Computed values

PBEsol ΔSCF on HSE06 geometries predicts that an O atom (bonded to 1 Zn at 1.94 Å and 3 In at 2.13 to 2.21 Å; 3.2 Å from the defect's centre; 3.0 Å into the amorphous InGaZnO4 from the interface) at an O vacancy with added N (charge -1; 0.1 Å into the amorphous InGaZnO4 from the interface) in a stack of amorphous InGaZnO₄ with an amorphous Al₂O₃ overlayer (remark: atoms' shifts narrowly missed their lab check; one small model of the interface; includes a wider rearrangement of the stack) has an EB(O 1s, with defect) − EB(O 1s, same atom without defect) of -0.19 eV, an initial-state contribution to the O 1s core-level shift relative to the same atom without the defect of -0.15 eV and a final-state contribution to the O 1s core-level shift relative to the same atom without the defect of -0.04 eV.
HISS predicts that a Zr atom occupying an Al lattice site in alpha-alumina in R-3c, no. 167 (M_tot = 0 μ_B at q = +1, M_tot = 1 μ_B at q = 0) has a mass-weighted lattice relaxation ΔQ between the +1 and 0 charge states of 1.12 amu^½ Å and a peak atomic displacement for the +1/0 charge-state pair of 0.10 Å.
PBEsol on HSE06 geometries gives a N atom occupying an O lattice site adjacent to a N atom occupying an O lattice site in ordered Hf₀.₅Zr₀.₅O₂ in Pc, no. 7 (polar orthorhombic phase, Hf and Zr in alternate (001) planes, charge +1, spin 1/2, on the O site with 1 Hf and 2 Zr at a mean 2.11 Å and the O site with 1 Hf and 2 Zr at a mean 2.11 Å, about C1 symmetry, nucleus: Zr with 5 O at 2.05 to 2.22 Å and 2 N at 2.06 to 2.20 Å, 2.06 Å from the atom with the most spin) an e²qQ/h (⁹¹Zr) of 53.0 MHz and a ∫(ρ↑ − ρ↓) dV over the atom's Voronoi cell of 0.007 electrons.
LAK on r2SCAN geometries gives an O atom (bonded to 3 Ga at 1.86 to 1.89 Å) in amorphous indium gallium zinc oxide with an atomic ratio of In:Ga:Zn = 1:4:1 (quenched sample no. 4, free of defects) (remark: such values missed their lab check; a learned potential made the glass) a NQCC C_Q for ¹⁷O of 5.45 MHz.
r2SCAN+rVV10 predicts that the reaction MoCl5 → MoCl4* + Cl* (dissociative adsorption) on clean Ni(111) (in-plane supercell area 0.83 nm²) has a net charge of the reacting Ni atom from Bader analysis of the transition state of 0.13 e, a net charge of the reacting Mo atom from Bader analysis of the transition state of 1.48 e and a net charge of the reacting Cl atom from Bader analysis of the transition state of -0.53 e.
r²SCAN predicts that cobalt on the aluminum sublattice at a threading mixed dislocation with b = 1/3⟨11-23⟩ in aluminum nitride in P6₃mc, no. 186 (b = 1/3⟨11-23⟩, line direction [0001], slip plane (1-100), lowest-energy core found, one defect every 10.0 Å along the line) has a nearest-neighbor distance of Co at the dislocation core, charge state -1 of 1.90 Å, a Loewdin partial charge of the cobalt atom at the dislocation core, for overall defect charge -1 of 1.18 e, a Hirshfeld magnetic moment of Co at the dislocation core in charge state -1 of 2.36 Bohr magnetons, a distance from the dislocation core center to the most stable site, q = -1 of 4.2 Å and an excess Voronoi volume of its most stable site in the clean dislocation core, for charge state -1 of 6.3 %.
HSE06 ΔSCF on r2SCAN geometries gives a Na atom occupying a Cd lattice site adjacent to an In atom occupying a Cd lattice site in cadmium telluride (charge 0, atom: In with 4 Te at 2.78 to 2.84 Å, part of the defect) (remark: such values missed their lab check, which had only other elements) an In 3d core-level binding energy shift relative to substitutional In on the Cd site in charge state +1 of -0.29 eV.
rev-vdW-DF2 predicts that CH/Al-terminated Al₃Ti(110) with an N precoverage of 10.7 nm⁻² (slab cell with a surface area of 1.4 nm²) (remark: this method missed its lab check on clean surfaces; the surface itself rearranges; the layer rearranges into a higher form than its reference, and a lower one may exist) has a ΔEf [CH₄(g)/H₂(g) reference] of 0.94 eV and an E_ads − E_ads(clean surface), positive if weaker of -0.26 eV.
r2SCAN+rVV10 gives the (010) face of orthorhombic NiSi (Pnma, b shortest), initially bare, with oxygen adsorbed at an areal density of 21.3 atoms nm⁻² (1.13 nm² slab cell) (remark: a rebuilt layer, which a real surface needn't reach; the starting surface has a lower form) a Bader charge before modification (mean), lifted surface Si bonded to 2 added O of 0.63 e, a final mean Bader charge on lifted surface Si with 2 bonds to added O of 2.01 e, an average length on the unmodified surface of the back bonds to Ni that stay intact, for surface Si later lifted and bonded to 2 added O of 2.287 Å and an average post-modification Si–Ni bond distance over the unbroken backbonds of lifted surface Si coordinated to 2 added O of 2.231 Å.
r2SCAN+rVV10 predicts that initially unpassivated iridium (111) surface with oxygen adsorbed to an areal density of 23.6 atoms/nm² (0.76 nm² slab cell) (remark: a rebuilt layer, which a real surface needn't reach; from a provisional projection; r2SCAN+rVV10's magnetism here may be an artefact) has a ⟨ICOHP⟩ of O–Ir bonds, added O bound to 2 Ir of -5.60 eV and a mean ICOBI per O–Ir bond, added O with 2 Ir neighbours of 0.69.
rev-vdW-DF2 predicts that the reaction Hf(CpH)(NH2)CpCl* → Hf(CpH)(NH2)(Cp)* + Cl* on Hf/N-terminated HfN(100) (remark: this method puts whole depositions too far uphill) has a reaction energy E_rxn, non-interacting separate adsorbates of 0.05 eV.
HSE06 (partly with r2SCAN force constants) + T-matrix and Boltzmann transport predicts that a Li atom occupying a C lattice site in zinc-blende silicon carbide (1 × 10²⁰ defects per cm³ in the +1 charge state, 2 unpaired spins each, lithium displaced to an interstitial-like position next to its vacated site, excluding scattering by free carriers) (remark: the same calculation in r2SCAN missed its lab check on dopants that give free carriers; leaves out scattering by the defect's spin or reorientation; may not be converged in the phonon mesh; from a small supercell, whose images affect the defect strongly; rough, as a distortion around the defect is nearly unstable) has a κL (300 K, defect mass perturbation only) of 533 W/(m K).
harmonic transition-state theory on rev-vdW-DF2 predicts that MoCl₅* + Al* → MoCl₄* + AlCl* on Mo(321) (5.4 Al/nm² precoverage) (slab cell with a surface area of 1.11 nm²) (remark: this method missed its lab check on clean surfaces' barriers; it may split as it lands; may be too fast, as any rise to the separated fragments isn't counted) has a log10 k_fwd (s⁻¹ per site, unit coverages) at 200 °C of 10.8, a log10 k_fwd (s⁻¹ per site, unit coverages) at 300 °C of 11.2 and a log10 k_fwd (s⁻¹ per site, unit coverages) at 400 °C of 11.5.
ωB97M-V/SMD//B3LYP-D4 predicts that the reaction of H₂O₂ with Sc(OH)F(H₂O)–OSc(OH)₂(H₂O) (model compound for Sc₂O₃) in water that cleaves the Sc–O linkage but not the reagent's O–O bond (3 additional explicit water molecules, 1 M etchant, pathway in which the metal first binds the incoming group) (remark: this method missed its lab check; the change with temperature is unreliable; the metal has fewer neighbors than in many solids, so may react far more easily than its film; the metal may hold too few waters; ωB97M-V's barriers on metals are below measured ones; forms with a further bridge, which can be much lower, were left out) has a Δ‡G at 80 °C (greatest increase from the reactants or any preceding local minimum, counting those off the path) of 47.7 kJ/mol and a decadic logarithm of the Eyring–Polanyi rate per bond in s⁻¹ at 80 °C with etchant at 1 mol dm⁻³ of 5.8.
PBE0-D3(BJ)/SMD//B3LYP-D4 with 12 explicit outer waters gives the reaction [Ge(OH)₆]²⁻ + C₆H₅NO₂ ⇌ [Ge(C₆H₄NO₂)(OH)₅]²⁻ + H₂O in aqueous solution (ligand, in any protonation state: picolinate) (remark: not checked against measurements, and ωB97M-V/SMD's mean absolute error on binding constants is 2.5 log units) a log K at 25 °C of 0.6.
DLPNO-CCSD(T)/CBS//B3LYP-D4 plus ωB97M-V/SMD solvation predicts that aqueous OH⁻ cleavage of the B-N bond of the B(NH₂)₂-NHB(NH₂)₂ cluster, a model of boron nitride (associative attack at 1 molar etchant, with 3 more water molecules included explicitly) (remark: this method missed its lab check) has a Gibbs free energy of the product complex relative to the separated reactants at 25 °C of -0.8 kJ/mol.
ωB97M-V/C-PCM//B3LYP-D4 predicts that the aqueous cleavage of the Zr-O bond of Zr(OH)3-OSi(OH)3 (a cluster model of a silicate of Zr) by HF2⁻ (3 further explicit waters, etchant at 1 mol/L, a path on which the metal first binds the new group) (remark: this method missed its lab check; includes the metal's uptake of water; the metal may hold too few waters; forms with a further bridge, which can be much lower, were left out) has a ΔG of TS1 for Zr-F bond formation at 25 °C with respect to the separate reactants of -40.2 kJ/mol and a ΔG_TS2 relative to the free reactants (Zr-F bond forming, T = 25 °C) of -79.2 kJ/mol.
rev-vdW-DF2 predicts that the elementary step CH₂CHCH* + * → CHCHCH* + H* on Rh(100) (remark: not checked against measurements) has a reaction energy E_rxn, non-interacting separate adsorbates of -0.24 eV.
LC-ωPBE-D3(BJ)/SMD//B3LYP-D4 predicts that the oxidation of the Si–C bond in Si(OH)F₂-CH₃ (a cluster model of a low-k organosilicate dielectric) by aqueous H₂O₂ (1 M etchant, +3 explicit H2O, multi-step oxidation) (remark: this method missed its lab check) has a Gibbs free energy of association of the separated reactants into the reactant complex at 25 °C of 26.6 kJ/mol, a ΔGIM relative to the sum of the isolated reactants (adduct intermediate, T = 25 °C) of 61.5 kJ/mol, a ΔG of TS2 relative to the separated reactants (C–O formation, Si–C and O–O cleavage, H transfer, 25 °C) of 168.4 kJ/mol and a Gibbs free energy of the product complex relative to the separated reactants at 25 °C of -308.9 kJ/mol.
PBEsol predicts that the band of the bend of CH bonded to two C and Ir (the highest in wavenumber of 5 such; 3 modes per cell) at the reacting site after the step O-H* + Ir(MeCp)(chd) → O-Ir(chd)* + MeCpH (chd = 1,3-cyclohexadiene) on α-cristobalite SiO2(101) with 4.9 single silanols per nm² (1.6 nm² cell) (remark: not checked against measurements; the product may have lower forms; rough, from few k-points) has an absolute IR intensity A per cell (E ∥ surface, both directions summed) of 9.0 km/mol.
r²SCAN gives an excess carbon atom in a-Ta₅₀Si₂₀N₃₀ (averaged over structural models, ZPE neglected) (remark: not checked against measurements; a cell of the glass isn't fully settled; the settled glass's own saddles weren't calculated, which makes the barrier unsure; a most stable site has a host atom moved to another place, and a lower one may have been missed; for H in metallic glasses such barriers are mostly above the measured ones; a learned potential made the glass) an activation energy for diffusion of 2.72 eV.
r2SCAN molecular dynamics predicts that the recoil ejection of WF from the surface of initially bare W(110), then modified (added F: 1.2 per nm²) (kick along the outward normal to the group WF as a whole with ligands that it shared with its neighbours, which has 10 W-W and 1 F-W bonds to the surface and whose W lies 1.62 Å below the highest atom, 0.85 nm² cell at 0 K, one trajectory after a recoil of 11.43 eV) has an outward normal displacement Δz of WF at 173.58 fs of 3.53 Å and an outward normal displacement Δz of WF at 229.16 fs of 4.01 Å.
RPBE on rescaled r2SCAN geometries gives a freestanding 1.79 nm (001) film of platinum silicide in Pnma, no. 62 (24 atomic layers, Si termination top and bottom, bulk-truncated d12(Si–Pt) = 0.66 Å) (remark: not checked against measurements) an E − E_bulk per atom at 0 K of 0.135 eV per atom and an excess energy normalized by the nominal surface area at 0 K of 1.25 J m-2.
r2SCAN with HSE06 band edges gives interstitial Si in ordered Mg₀.₅Zn₀.₅O in Pmc2₁, no. 26 (ordered phase of the alloy) (remark: a lower state may be missing; an unsure finite-size correction) a no-phonon line energy for hole trapping by the defect in charge state +2 of 2.45 eV and a lattice relaxation energy for hole capture by the +2 charge state of 2.52 eV.
PBEsol gives Si transport along the coincidence interface of Cu(111) with TaN(0001) of WC type, N-terminated (4:3 lattice match, 30° rotation, strains of -0.6% and -0.6% in TaN) (remark: the same calculation in r2SCAN missed its lab check; an idealized interface) an energy penalty for substitutional occupancy by Si relative to its most stable state there of 0.00 eV and a ΔE(Si_Cu–V_Cu) vs. the lowest-energy Si configuration there of 0.43 eV.
r2SCAN+rVV10//rev-vdW-DF2 predicts that the reaction Co(acac)3* + H* → Co(acac)2* + Hacac* on Co/Si-terminated CoSi(100) precovered with 10.2 H per nm² (1.56 nm² cell, Hacac: acetylacetone (enol), acac: acetylacetonate) (remark: the same calculation in rev-vdW-DF2 missed its lab check on clean surfaces' barriers; the energy of spin polarization is rev-vdW-DF2's; the barrier may be too low, as DFT didn't follow the whole path; DFT didn't follow the whole path; the slab's lower magnetic state isn't used) has an activation barrier with respect to the separately adsorbed reactants of 0.89 eV.
r2SCAN+rVV10//rev-vdW-DF2 predicts that CH₃CH(CH₃)CH₃* dissociating to CH₃CH(CH₂)CH₃* + H* on Al/Cu-terminated θ-CuAl₂(101) (remark: not checked against measurements) has a reaction energy E_rxn, non-interacting separate adsorbates of -0.01 eV.
PBEsol ΔSCF on r2SCAN+rVV10 geometries gives a surface Hf atom (bonded to 6 O, and to O of the adsorbate; 1.1 Å below the adsorbate-free surface's top heavy atom) beside intact adsorbed SiMe3(OMe) on pristine (-111) facet of m-HfO₂ (adsorption density 0.76 nm⁻²) (remark: its lab check passed, but had no case like this; less sure for a transition metal in a compound) a Hf 4f7/2 core-level shift with respect to the substrate line of 0.31 eV.
RPBE + harmonic transition-state theory on rescaled r2SCAN geometries and vibrations predicts that S hopping between interstitial positions in trinickel silicide in Pm-3m, no. 221 (H₂S/H₂ atmosphere at 1 bar per gas, treated as a dilute solid solution with no compound precipitation) (remark: not checked against measurements; the small cell strains the interstitial, raising its energy; the small cell strains the saddle, raising its energy; one hop wasn't confirmed by a DFT saddle, so a barrier may be higher) has a log10 permeability in atoms/(m·s) at 100 °C of -40.1, a log10 permeability in atoms/(m·s) at 400 °C of -13.4 and a log10 permeability in atoms/(m·s) at 800 °C of -1.0.
r2SCAN on r2SCAN+rVV10 geometries gives a C atom (in C6H18HfN3; bonded to 3 H and N; 2.4 Å above the adsorbate-free surface's top heavy atom) of the adsorbed product of the step Hf(NMe2)4 → Hf(NMe2)3* + NMe2* on pristine β-Ga₂O₃(010) (adsorption density 0.73 nm⁻²) (remark: the surface is metastable, as it has a lower form; the product may have lower forms) a ground-state partial charge on C from Bader analysis of 0.25 e, a net Bader charge of the core-ionized carbon atom, core-hole charge included of -0.82 e and a change in adsorbate Bader electron population from the ground state to the core-hole state (overestimates electron transfer) of 0.18.
rev-vdW-DF2 gives a 6-atom In cluster on bare InP(110) (unreacted with the surface) (remark: the same calculation in r2SCAN+rVV10 missed its lab check; the flat form isn't level) an energy of the heaped or upright form relative to the flat-lying form of 0.55 eV.
r²SCAN predicts that a Ga atom (bonded to 4 O; to 5 O without the defect; 1.86 Å from the defect) at an O vacancy (charge 0; the missing O was bonded to 1 In and 2 Ga; nearest metals Ga at 1.6 Å, In at 1.7 Å, Ga at 1.9 Å, Ga at 3.0 Å and Ga at 3.4 Å) in amorphous In-Ga oxide (In:Ga = 1:2) (remark: such values missed their lab check; a learned potential made the glass) has a quadrupole interaction constant C_Q of the ⁷¹Ga nucleus of -15.7 MHz and a ηQ of 0.80.